Gd₂CuMnO₆ in #11 was studied in derived from displacements and Berry phases for the dielectric response (r2SCAN+U), where its average polar-mode frequency ⟨ω⟩ equals 238 1/cm.

Within derived from displacements and Berry phases for the dielectric response (r2SCAN), TlGdTi₂O₆ in #36 is found to have an average polar-mode frequency ⟨ω⟩ of 197 1/cm.

gadolinium sesquioxide (Gd₂O₃) in #62 was studied in derived from displacements and Berry phases for the dielectric response (r2SCAN), where its average polar-mode frequency ⟨ω⟩ equals 201 1/cm.

BaSr₃Mn₄O₁₂ in #187 was studied in derived from displacements and Berry phases for the dielectric response (r2SCAN+U), where its average polar-mode frequency ⟨ω⟩ equals 77 1/cm.

GdTiMoO₆ in #19 was studied in derived from displacements and Berry phases for the dielectric response (r2SCAN+U), where its average polar-mode frequency ⟨ω⟩ equals 175 1/cm.